tetragonal PdCo8 [I4/mmm, tetragonal] by DFT-r2SCAN -> cell volume per atom 11 Å3/atom
orthorhombic ZnYRbS3 [Cmcm, orthorhombic] by r²SCAN+rVV10 -> cell volume per atom 25 Å3/atom
tetragonal double perovskite WCdSr2O6 by DFT-r2SCAN -> cell volume per atom 14 Å3/atom
PrTaO4 [P21/c] by r²SCAN+rVV10 -> cell volume per atom 13 Å3/atom